DFT results

| compound | symmetry | functional | result |
|---|---|---|---|
| Re2SSeTe2 | P3m1 | rev-vdW-DF2 | density of states within about 0.4 eV of the Fermi energy 0.756 states/eV per atom |
| ordered Zr0.5Ti0.5Ge | Pmma | WC | density of states within about 0.4 eV of the Fermi energy 0.550 states/eV per atom |
| ZrCrN2 | P4/mmm | DFT-PBE | density of states within about 0.4 eV of the Fermi energy 0.365 states/eV per atom; spin polarisation in the vicinity of the Fermi level 24.32 %; maximum spin magnetic moment on a single atom 2.792 μB |
| Be2YNbGe2 | P-3m1 | DFT-PBE | density of states within about 0.4 eV of the Fermi energy 0.246 states/eV per atom |